hydroxylated (0001) surface of α-quartz SiO2 with 9.7 geminal Si-OH groups per nm², etch step (*O)2SiF2 + CH2F2(g) → (*O)SiF3 + *OCH2F (CH2F2 breaking the Si-O back bond), 1.44 nm² supercell by r²SCAN+rVV10 (remark: so low a frequency is only rough) -> lower bound on the magnitude of the TS imaginary frequency 149 cm-1